Calculated properties

At the r2SCAN ΔSCF on r2SCAN+rVV10 geometries level, an O atom (in C10H10O3Sc; bonded to 2 O) of the adsorbed product of the step O-Sc(C5H5)2* + O3 → O-Sc(C5H5)(C5H5O3)* (earlier: ScCp3 binds at O-H and loses Cp as CpH) on (101) surface of α-cristobalite SiO2 with a single-silanol density of 4.9 nm⁻² (at a coverage of 0.61/nm²) (remark: its lab check passed, but had no case like this; the product may have lower forms) shows an initial-state part of BE(O 1s) − BE(substrate O 1s) of 2.77 eV. At the r2SCAN ΔSCF level, the (Cu_i + Si_Hf) complex in monoclinic HfO2 in P21/c, No. 14 (charge +3, atom: O with 1 Cu at 1.82 Å, 1 Si at 1.86 Å and 2 Hf at 2.43 to 2.52 Å, 1.8 Å from the defect) (remark: such values missed their lab check) shows an initial-state contribution to the O 1s core-level shift relative to the same site in the perfect crystal of 2.37 eV. According to r2SCAN ΔSCF on r2SCAN+rVV10 geometries, an O atom (in C2CoNO3; bonded to N) of the adsorbed product of the step Co(CO)3(NO) → Co(CO)2(NO)* + CO on β-Si3N4(0001) with 6.0 NH2 and 6.0 NH per nm² (coverage 0.67 per nm²) (remark: not checked against measurements; the product may have lower forms) has an initial-state term of ΔEB(O 1s) relative to O attached to N in Co(CO)3(NO) gas of -2.20 eV.